HSE06 with spin-orbit coupling gives Tl4SnSe3 in I4cm an overall proportion of CBM spin polarization along one axis from HSE06 of 50 %, a valley splitting at the valence band maximum (HSE06) of 0.000 meV and a HSE06 lowest direct band gap minus fundamental band gap, both including spin–orbit coupling of 0.00 eV. HSE06 with spin-orbit coupling gives Ag4PbSI4 in P3m1 an overall proportion of CBM spin polarization along one axis from HSE06 of 50 %, a valley splitting at the valence band maximum (HSE06) of 0.000 meV and a HSE06 lowest direct band gap minus fundamental band gap, both including spin–orbit coupling of 0.04 eV.